DFT results

compound & symmetry & system & method & result \\
\hline
Sc5Co & C2/m & (100) surface, 5.1 Å film & r2SCAN+rVV10 & γ$_{surf}$ 1.31 J/m² \\
BaAl$_{2}$Se$_{2}$Te$_{2}$ & Cccm & - & r2SCAN & V/N 33.0 Å³/atom \\
1T-NbTe2 & P-3m1 & Bi substituting for Nb, 25% Bi & rMS-RPBEl & N(E) within ~0.4 eV of E$_{F}$ 0.576 states/eV per atom \\
TaIr & Pmma & (001) face, 4.8-Å-thick slab & r2SCAN+SOC & electron work function 4.57 eV \\